First-principles data

Q: What does r2SCAN give for La2Pd4GaAs3 (P-4m2)?
A: The colour CIELAB (L*) is 72, the colour CIELAB (a*) is -3, the colour CIELAB (b*) is 3 and the colour CIELAB (C*) is 4.

Q: What does r2SCAN give for Am3Si4 (Immm)?
A: The colour CIELAB (L*) is 72, the colour CIELAB (a*) is 1, the colour CIELAB (b*) is 2 and the colour CIELAB (C*) is 2.